compound	symmetry	system	functional	remark	result
Cu2P2Zr	P-3m1	uniaxially strained by +4.5% along [0001], zero transverse strain	vdW-DF3-opt1	-	computed band gap 0.00 eV
F8La2Sr	C2/m	-	SCAN+rVV10	-	computed band gap 7.31 eV
Ir5Re	Cmmm	-	PET-OMAD-S (machine-learned potential)	-	shear modulus (Hill average) 228.0 GPa; Young's modulus (Hill average) 565.0 GPa; Poisson's ratio (Hill average) 0.239; longitudinal speed of sound in a polycrystal 5.435 km/s; transverse speed of sound in a polycrystal 3.183 km/s; elastic Debye temperature 434.8 K
NaSTeY	Cmmm	-	GGA-PBEsol	doubtful	static dielectric constant 19.9
Zn3SO2	Pm	-	DSH	-	computed band gap 2.13 eV
SrMgAg5	I-4m2	-1.5% uniaxial strain along [001]	HSE	-	computed band gap 0.00 eV
B2Co2MnNi	Fmm2	+1.5% shear, axes [001] and [100]	r²SCAN	-	net magnetic moment 1.08 μB per atom
Mg3S2Se	Immm	-	r2SCAN+D3(BJ)	doubtful: it includes the strain energy of another functional's geometry	formation energy -1.66 eV per atom